First-principles data

* coincidence interface of Al(111) with Al2-terminated α-Al2O3(0001), lattices matched 3:1 by surface cells, in-plane rotation 30°, Al2O3 lattice strained to fit by 2.8% and 2.8%: RPBE (remark: not checked against measurements; an idealized interface; the interface's composition is only metastable) work of cleavage in Al, interfacial layer retained at the interface 1.37 J m⁻²
* CF2C(O)CHC(CF3)O(ads) → CF2C(O)CHC(CF2)O(ads) + F(ads) on the Cu(111) surface: rev-vdW-DF2 TS C···F distance (bond cleavage) 1.96 Å, magnitude of the TS imaginary frequency with the slab atoms held fixed 336 cm-1, q_Bader(ads) at the TS -1.45 e, E_ZPE(TS) − E_ZPE(IS) -0.07 eV
* substrate-free Hf0.5Zr0.5O2 film with a thickness of 6 cation layers, cut parallel to the (001) plane of the polar Pca21 crystal, polar axis c, Hf and Zr in alternate planes, with 1 × (O replaced by N on the positive face and H⁺ added on the negative face) per 26 Å² cell: HSE06 on r2SCAN+rVV10 geometries (remark: not checked against measurements) E_surf (mean of both faces, relative to the crystal and free NH3 and H2O at 0 K) 2.25 J m⁻², E_rel w.r.t. bulk monoclinic P21/c, NH3(g) and H2O(g) at 0 K 685.1 meV per cation, energy of the uncleaved crystal above the bulk monoclinic phase (space group P21/c) 67.1 meV per cation
* gas-phase dissociation SnMe3(CH2tBu) → SnMe2(CH2tBu) + CH3: B2GP-PLYP-D3(BJ)//ωB97X-D3(BJ) (remark: not checked against measurements) ΔE_diss(0 K) 2.89 eV
* substitutional F on the O site in amorphous In-Zn-O (In:Zn = 1:3), charge -1, as a fluoride ion, with two electrons trapped near it, with F bonded to In at 2.10 Å, Zn at 2.30 Å, Zn at 2.33 Å, Zn at 2.34 Å: DFT-r2SCAN (remark: a learned potential made the glass; in a larger cell the conduction band may take its electrons) highest harmonic vibrational frequency of the defect atoms (host fixed) 390 cm-1, net charge on that F (Bader partitioning) -0.80 e
* bare C54-TiSi2(001), reaction RuCpEt(CO)2 → C9H9O2Ru* + H* (by C-H scission; RuCpEt(CO)2 = dicarbonyl(cyclopentadienyl)(ethyl)ruthenium), 1.57 nm² cell: optB88-vdW//r2SCAN+rVV10 (remark: r2SCAN+rVV10 missed its lab check on barriers; the slab has a lower form) transition-state energy relative to the separated reactants -1.70 eV
* pyridine adsorbed on hydroxylated monoclinic HfO2(-111), with 2.3 terminal OH, 2.3 bridging OH and 2.3 H2O per nm², not dissociated, surface concentration 0.76E14 cm-2: RPA+rSE@PBEsol//r2SCAN+rVV10 (remark: not checked against measurements) adsorption energy (negative if bound) -1.26 eV
* MgO (Fm-3m), interstitial Ni, neutral, 1e20 defects/cm³: PBEsol (partly with r2SCAN force constants) + T-matrix and Boltzmann transport (remark: the same calculation in r2SCAN missed its lab check; rough, as an atom is too loosely held to be harmonic) phonon thermal conductivity degradation (T = 300 K) 46 %, extra thermal resistivity at T = 300 K 15 m K/kW
* organosilicate glass (SiCOH) with one methyl group to each Si (modelled as Si22C22O33H66), reaction Si-CH3 + H2O → Si-OH + CH4 of one molecule with one Si-CH3 bond, at one 1.84 Å bond picked as typical, with the attacked Si bonded to 3 O and 1 C, and the leaving C to 3 H and 1 Si at angles of 109°, 112° and 112° to the bond: r2SCAN+rVV10 (remark: barely checked against measurements; the glass is a bond-switching model; probably about 0.2 eV too low, to judge by coupled cluster on molecules) E(TS) − E(free molecule) − E(empty glass) 1.74 eV, E_act with respect to the molecule's most favorable state next to the bond 2.04 eV
* wurtzite AlN alloyed with Zn and Ta at 16.7% and 8.33% of the cation sites, respectively, zero stress, single Al36Zn8Ta4N48 SQS, lowest-energy unconstrained switching path found, 48 f.u. reversed: DFT (LDA) (remark: not checked against measurements) transition-state energy for polarization switching, relative to the initial polar state 81.8 meV per formula unit
* polar orthorhombic (Pca21) ZrO2 with Yb on 12.5% of the cation sites and compensating vacancies on 3.12% of the O sites, mechanically free, single Zr28Yb4O62 SQS, monodomain, long axis as 1, polarization as 3, sign of P taken from the fluorite reference: DFT-r2SCAN (remark: not checked against measurements; functionals disagree widely) piezoelectric constant e33 -0.30 C/m²
* 4H-SiC, Pt dopant on a C site (Pt(C)), 4H structure, k site of the C sublattice, charge state 0, n_def = 1e20 cm⁻³, T = 300 K, BTE-RTA: PBEsol (partly with r2SCAN force constants) + T-matrix and Boltzmann transport (remark: the same calculation in r2SCAN missed its lab check; from a small supercell, whose images affect the defect strongly) phonon frequency at 50% cumulative lattice thermal conductivity 5.2 THz, phonon MFP at 50% thermal conductivity accumulation 80 nm